At the DFT-PBE level, Sn2SSeTe2 [P3m1] (remark: doubtful: it includes the strain energy of another functional's geometry) shows a ΔEf of -0.15 eV atom⁻¹.

According to PW91, CsKCa2Sb2 [Pmmm] (remark: doubtful: it includes the strain energy of another functional's geometry) has a ΔEf of -0.58 eV atom⁻¹.

At the WC level, PbZnSeTe [P3m1] shows a ΔEf of -0.28 eV atom⁻¹.

According to DFT (LDA), W3MoO12 [P4mm] (remark: doubtful: it includes the strain energy of another functional's geometry) has a ΔEf of -2.46 eV atom⁻¹.

At the MACE-MPA-0 (machine-learned potential) level, IrCu2 [I4/mmm] shows a ΔEf of 0.15 eV atom⁻¹.

At the DFT-PBE level, KCoO2 [I-4] shows a ΔEf of -1.24 eV atom⁻¹.

At the vdW-DF level, ScInGa2O6 [P-3m1] shows a ΔEf of -2.31 eV atom⁻¹.

At the DFT-PBE level, Ti4FeIr2Ni [R-3m] (remark: doubtful: it includes the strain energy of another functional's geometry) shows a ΔEf of -0.63 eV atom⁻¹.

At the DFT-PBE level, CaLu2ZrCu4 [R-3m] shows a ΔEf of -0.15 eV atom⁻¹.

According to DFT-PBEsol, Na2InPb [F-43m] has a ΔEf of -0.12 eV atom⁻¹.

According to PBE+D3(BJ), ZnS [P6_3/mmc] (remark: doubtful: it includes the strain energy of another functional's geometry) has a ΔEf of -0.61 eV atom⁻¹. Experimentally, ZnS (zinc blende, F-43m) has a formation enthalpy of -203 kJ/mol (298 K).

At the DFT-PBEsol level, LiTaF3 [R-3] shows a ΔEf of -2.44 eV atom⁻¹.

At the PBE+U level, FeNiW2O8 [C2/m] shows a ΔEf of -1.94 eV atom⁻¹.

At the MACE-MPA-0 (machine-learned potential) level, TiPd2Zn [P4/mmm] shows a ΔEf of -0.58 eV atom⁻¹.

According to PET-OMAD-S (machine-learned potential), InB3Sb4 [R3m] has a ΔEf of 0.38 eV atom⁻¹.

According to DFT-PBEsol, In2AlNSb2 [Cm] has a ΔEf of -0.05 eV atom⁻¹.

At the MACE-MPA-0 (machine-learned potential) level, Hg2ZnTe3 [P3m1] shows a ΔEf of -0.27 eV atom⁻¹.

According to MACE-MPA-0 (machine-learned potential), FeCo2Pt3Ni2 [P4mm] has a ΔEf of -0.08 eV atom⁻¹.

According to DFT-PBEsol, AlB2-type CrB2 (remark: not the ground state) has a ΔEf of -0.37 eV atom⁻¹. Experiment gives it a formation enthalpy of -30 kcal/mol (298 K).

At the PET-OMat-S (machine-learned potential) level, WCr2N3 [P-6m2] shows a ΔEf of -0.45 eV atom⁻¹.

At the DFT-PBE level, Y2OSeTe [R3m] (remark: doubtful: it includes the strain energy of another functional's geometry) shows a ΔEf of -2.16 eV atom⁻¹.

At the PET-OMat-S (machine-learned potential) level, SnZr2CGe2 [P3m1] (remark: doubtful: it includes the strain energy of another functional's geometry) shows a ΔEf of 0.18 eV atom⁻¹.

At the PET-OMat-S (machine-learned potential) level, Ge5Se2Te3 [R-3m] shows a ΔEf of -0.12 eV atom⁻¹.

According to DFT-PBEsol, Al3AsSb2 [Cc] has a ΔEf of -0.20 eV atom⁻¹.

According to revPBE, GeCSi2O8 [C2] has a ΔEf of -1.83 eV atom⁻¹.

According to SCAN, HfWNbN3 [Imm2] (remark: doubtful: it includes the strain energy of another functional's geometry) has a ΔEf of -0.92 eV atom⁻¹.

According to DFT-PBEsol, MgCdSn2O6 [R3] has a ΔEf of -1.86 eV atom⁻¹.

At the DFT-PBEsol level, ScB3O6 [C2] (remark: doubtful: it includes the strain energy of another functional's geometry) shows a ΔEf of -2.74 eV atom⁻¹.

According to revPBE, Li2TaSbO6 [R3] has a ΔEf of -2.02 eV atom⁻¹.

At the PET-OMAD-S (machine-learned potential) level, Sn3Si3C4Ge2 [P3m1] (remark: doubtful: it includes the strain energy of another functional's geometry) shows a ΔEf of 0.34 eV atom⁻¹.

At the r²SCAN+D3(BJ) level, PbSn5C6 [P3m1] (remark: doubtful: it includes the strain energy of another functional's geometry) shows a ΔEf of 0.80 eV atom⁻¹.

According to DFT-PBE, SnC6 [P6/mmm] has a ΔEf of 0.15 eV atom⁻¹.